Simulation summary

amorphous GeSe, reaction Ge-Se + HCl → Ge-Cl + H-Se of one molecule with one Ge-Se bond, at one 2.55 Å bond picked for a low transition state, with the attacked Ge bonded to 2 Se, and the leaving Se to 2 Ge at an angle of 107° to the bond, in the product
functional: r2SCAN+rVV10
remark: a learned potential made the glass; the attacked bond doesn't fully break
Bader charge on the attacked Ge atom: 0.87 e
Bader charge of the leaving selenium: -0.24 e
partial charge (Bader) on the molecule's Cl: -0.63 e
net Bader charge on the transferring H: 0.00 e